Simulation summary

With r2SCAN+rVV10, we obtain for La6Ge2I7 (C2/m, #12) a mass density of 5.44 g/cm³, a signed distance to the hull of all other phases (positive above) of 8 meV per atom, a cohesive energy of 4.45 eV atom⁻¹ and a N(EF) of 0.34 per eV per atom.
Calculations on Hf2PS (P-6m2, #187) with linear response in PBEsol yield an electron-phonon coupling constant of 0.47.
With RPBE against the same structure, we obtain for calcium metaborate (Pbcn, #60) (compare: structure) a DFT-RPBE total energy minus that of the lower structure reported for this attempt of -9 meV per atom.
Calculations on NaLaGeSe4 (Ama2) with r2SCAN+rVV10 yield a net magnetic moment μ of 0.0 Bohr magnetons per atom.